Simulation summary

When an Al vacancy near the Si$_{3}$N$_{4}$/Al$_{0.25}$Ga$_{0.75}$N interface, polar faces of Al$_{0.25}$Ga$_{0.75}$N (d = 1.4 Å from interface 2 into Al$_{0.25}$Ga$_{0.75}$N, (000$\bar{1}$) N-face of Al$_{0.25}$Ga$_{0.75}$N abutting Si$_{3}$N$_{4}$, NN: 4 N) is calculated with TASK (remark: one site in one model; a metastable level in HSE06; includes a wider rearrangement of the stack; the same calculation in HSE06 missed its lab check), the defect transition level (+3/+2) above E$_{V}$ of Al$_{0.25}$Ga$_{0.75}$N is 0.85 eV and the defect transition level (+2/+1) above E$_{V}$ of Al$_{0.25}$Ga$_{0.75}$N is 0.67 eV.

We ran TASK on N on O's site near the interface of SiO2 on the polar faces of Al0.25Ga0.75N (2.2 Å into the amorphous SiO2 from interface 1, the metal face, (0001), of Al0.25Ga0.75N against SiO2, at a site bonded to 2 Si) (remark: one site in one model; one charge is only metastable; includes a wider rearrangement of the stack; the same calculation in HSE06 missed its lab check) and found that its defect transition level (-1/-2) above E$_{V}$ of Al$_{0.25}$Ga$_{0.75}$N is 4.56 eV.